formula, system, theory, remark, mean electrostatic potential at layer 8's atoms minus layer 7's (from the bottom) [mV]
an 8-layer stack of WSe2 in AbA BcB CaC AbA BcB CaC AbA BcB stacking, "sites lettered from the bottom, anions in capitals", rev-vdW-DF2 with spin-orbit coupling, not checked against measurements, -61.7
8-monolayer-thick MoSe2 film with AbA BcB CaC AbA BcB CaC AbA BcB stacking order, "stacking listed bottom to top, anions in uppercase", optB86b-vdW, not checked against measurements, -60.2